Computed values

We ran DFT-r2SCAN on Rh (fcc) sigma-3 (111)[1-10] symmetric tilt grain boundary containing B (solute coverage of one atom per 0.75 nm²) (remark: this method missed its lab check) and found that its segregation energy from an interstitial site in bulk Rh (negative if bound) (most stable site) is 0.01 eV.